Crystal; Symmetry; System; Method; Remark; Result
NaIO3; Pnma; neutral O vacancy (site 2 of 2), 40-atom cell, from the pure elements; MACE-MPA-0 (machine-learned potential); -; defect formation energy 1.75 eV
cesium bromodiiodide(001) surface; Pnma; d_slab = 9.7 Å; HSE06; -; calculated smallest direct gap 3.103 eV
Mg2TaPd9 intermetallic; P4/mmm; neutral vacant Pd site (site 2 of 4), simulation box of 24 atoms; HSE06; -; density of states within about 0.4 eV of the Fermi level 0.385 states/eV per atom
half-Heusler HfPtPb; F-43m; (110) surface, 4.5 Å film; HSE06; doubtful: it includes the strain energy of another functional's geometry; surface energy 1.45 J/m²